DFT results

the reaction BH2F* → BH2* + F* on Ru(0001); harmonic transition-state theory on RPBE//rev-vdW-DF2 (remark: a bond is so stretched that an adsorbate may be little more than its pieces); log10 of the forward rate constant in s⁻¹ (200 °C) -3.5; log10 of the forward rate constant in s⁻¹ (300 °C) -0.8; log10 of the forward rate constant in s⁻¹ (400 °C) 1.2
the reaction CH2CO* → CH2C* + O* on Mo(110); harmonic transition-state theory on optB88-vdW//rev-vdW-DF2 (remark: the same calculation in rev-vdW-DF2 missed its lab check on barriers); log10 of the forward rate constant in s⁻¹ (200 °C) 8.8; log10 of the forward rate constant in s⁻¹ (300 °C) 9.6; log10 of the forward rate constant in s⁻¹ (400 °C) 10.1; log10 of the backward rate constant in s⁻¹ (300 °C, per site at unit coverages) -4.8; log10 of the reaction probability per collision from the gas (300 °C) 0.0
reaction Ir(MeCp)(cod)* → Ir(cyclo[CCH2CH2CHCHCH2CH2CH])(MeCp)* + H* on Ir(111) precovered with 1.2 (MeCp) per nm², 1.61 nm² cell, cod: 1,5-cyclooctadiene; harmonic transition-state theory on optB88-vdW//rev-vdW-DF2 (remark: the same calculation in rev-vdW-DF2 missed its lab check on clean surfaces' barriers; the barrier may be too high, as the path starts above the reactants' lowest state; may be too fast, as any rise to the separated fragments isn't counted); log10 of the forward rate constant in s⁻¹ (200 °C) 2.0; log10 of the forward rate constant in s⁻¹ (300 °C) 3.5; log10 of the forward rate constant in s⁻¹ (400 °C) 4.7
elementary step RhCl(PF₃)₂* → RhCl(PF₃)* + PF₃* on Rh(111) at an H precoverage of 5.1 nm⁻², 1.57 nm² of surface per periodic cell; harmonic transition-state theory on RPBE//rev-vdW-DF2 (remark: it may split as it lands; may be too fast, as any rise to the separated fragments isn't counted); log10 of the forward rate constant in s⁻¹ (200 °C) 10.1; log10 of the forward rate constant in s⁻¹ (300 °C) 10.6; log10 of the forward rate constant in s⁻¹ (400 °C) 10.9
OCHC(O)O* + O* -> OC(O)CO* + OH* on Cu (111); harmonic transition-state theory on rev-vdW-DF2 (remark: this method missed its lab check on barriers); log10 of the forward rate constant in s⁻¹ (200 °C, per site at unit coverages) 6.8; log10 of the forward rate constant in s⁻¹ (300 °C, per site at unit coverages) 7.8; log10 of the forward rate constant in s⁻¹ (400 °C, per site at unit coverages) 8.6; log10 of the backward rate constant in s⁻¹ (300 °C, per site at unit coverages) 8.2
reaction cyclo[CH(Si)CHCHCHCH]* → (Cp)* + Si* on Si-terminated C54-TiSi2(111); harmonic transition-state theory on optB88-vdW//rev-vdW-DF2 (remark: the same calculation in rev-vdW-DF2 missed its lab check on barriers; the surface itself rearranges); log10 of the forward rate constant in s⁻¹ (200 °C) 11.7; log10 of the forward rate constant in s⁻¹ (300 °C) 12.2; log10 of the forward rate constant in s⁻¹ (400 °C) 12.5; log10 of the backward rate constant in s⁻¹ (300 °C, per site at unit coverages) 8.7
Co(acac)2* + O* → Co(CH₃C(O)CHC(CH₂)O)(acac)* + OH* on Co(0001), acac: acetylacetonate; harmonic transition-state theory on optB88-vdW//rev-vdW-DF2 (remark: the same calculation in rev-vdW-DF2 missed its lab check on barriers; the barrier may be too low, as DFT didn't follow the whole path); log10 of the forward rate constant in s⁻¹ (200 °C, per site at unit coverages) 4.9; log10 of the forward rate constant in s⁻¹ (300 °C, per site at unit coverages) 6.2; log10 of the forward rate constant in s⁻¹ (400 °C, per site at unit coverages) 7.1; log10 of the backward rate constant in s⁻¹ (300 °C, per site at unit coverages) 6.0
the reaction chain-C6* → CCCC* + C2* on Al/Co-terminated CoAl(110), chain-C6: a chain of bare carbon atoms; harmonic transition-state theory on r²SCAN+rVV10//rev-vdW-DF2 (remark: the same calculation in rev-vdW-DF2 missed its lab check on barriers; the barrier may be too low, as DFT didn't follow the whole path; the slab's lower magnetic state isn't used); log10 of the forward rate constant in s⁻¹ (200 °C) -0.9; log10 of the forward rate constant in s⁻¹ (300 °C) 1.2; log10 of the forward rate constant in s⁻¹ (400 °C) 2.7